DFT results

Compound; Space group; System; Method; Remark; Result
ordered Sc0.5In0.25Al0.25N; Cm; -; PET-OMAD-S+D3(BJ) (machine-learned potential); -; formation energy -1.38 eV per atom
PtRe2Se2Te4; P-6m2; -; mBEEF; doubtful: it includes the strain energy of another functional's geometry; formation energy 0.18 eV per atom
Ir8Ni; I4/mmm; +0.75% strain applied along the [100] axis; r2SCAN+rVV10; -; electronic DOS in a window of about ±0.2 eV centered on the Fermi energy 1.048 states/eV per atom
ordered Ba2Sn0.75Ge0.25P2; P1; (001)-plane biaxial strain: -0.8%; r2SCAN; -; "lattice parameter along the a axis 7.612 Å; unit-cell edge length b 8.694 Å; cell parameter along the c axis 9.777 Å; crystal density 4.720 g/cm^3; mean nearest-neighbour distance 2.736 Å; min. P–1NN distance 2.298 Å"
IrCo4; C2/m; -2.4% strain applied along the [100] axis; SOGGA; -; net spin moment 1.17 Bohr magnetons per atom
Cs4RbAuO2S; P4/mmm; -; SevenNet-0 (machine-learned potential); -; "C44 6.54 GPa; Poisson's ratio νH in the Hill approximation 0.302; polycrystalline longitudinal sound velocity 2.660 km/s; transverse wave speed cT in a polycrystalline solid 1.416 km/s; Debye temperature from elastic constants 141.2 K"
Rh5Sn3; Cmmm; -; PBEsol; -; incompressibility 199 GPa
Fe5Co2Ni5; C2/m; strained +2.25% in shear between [010] and [001]; r2SCAN; -; "mean nearest-neighbour distance 2.436 Å; min. Co–1NN distance 2.410 Å; distance from cobalt to the furthest atom in its first coordination sphere 2.604 Å"
TiAuZn2; P4/mmm; -; MACE-MPA-0 (machine-learned potential); without LO-TO splitting; highest Γ-point phonon frequency 210 cm^-1
CsIF; I4/mmm; -; PBEsol; without LO-TO splitting; highest Γ-point phonon frequency 252 cm^-1
InSc3N4; R3m; +1.2% biaxial strain in the (0001) plane; r2SCAN; -; electron effective mass 0.31 m_e
Cu4In3Sn3Sb2; R3m; fixed Au4In3Sn3Sb2 cell; HSE06; -; calculated electronic band gap 0.00 eV